Task: estimate the PBEsol result for a neutral Ba vacancy (12-fold site) in Ba3Nb2S7 (I4/mmm) (24-atom cell) (remark: doubtful: the average over energy may be far from the value at the Fermi level itself, and can even change the other way).
Answer: average DOS within approximately ±0.4 eV of the Fermi level 0.254 states/eV per atom

Task: estimate the rev-vdW-DF2 result for NbMoS2Se2 (P-6m2, no. 187).
Answer: average DOS within approximately ±0.4 eV of the Fermi level 0.505 states/eV per atom

Task: estimate the r²SCAN+SOC result for Mg6ZnGa (C2/m, no. 12).
Answer: average DOS within approximately ±0.4 eV of the Fermi level 0.361 states/eV per atom

Q: What does r2SCAN give for V2PtSi2 (P4/mbm, no. 127)?
A: The average DOS within approximately ±0.4 eV of the Fermi level is 0.693 states/eV per atom.

Q: What does r²SCAN+SOC give for Y5CS5 (C2/m)?
A: The average DOS within approximately ±0.4 eV of the Fermi level is 0.200 states/eV per atom.

Task: estimate the r2SCAN result for SrCa2YPt (P4/mmm, no. 123).
Answer: average DOS within approximately ±0.4 eV of the Fermi level 0.777 states/eV per atom

Task: estimate the PBEsol result for a sodium-on-chromium substitution in Cr2GaC MAX phase (P6_3/mmc, no. 194) (1 of 16 replaced) (remark: doubtful).
Answer: average DOS within approximately ±0.4 eV of the Fermi level 0.797 states/eV per atom, spin polarization around the Fermi energy 6.75 %, total magnetization of the cell 2.219 μB and largest single-site spin moment (m_max) 0.539 μB

Q: What does optB88-vdW give for a cadmium-on-aluminum substitution in Co2AlSi2 (P-3m1, no. 164) (1 of 9 replaced)?
A: The average DOS within approximately ±0.4 eV of the Fermi level is 0.374 states/eV per atom.